Calculated properties

We ran SCAN+rVV10 on the (11-20) surface of KICl2 (space group P63/mmc) (12.5 Å film) and found that its CBM depth below vacuum is 3.72 eV.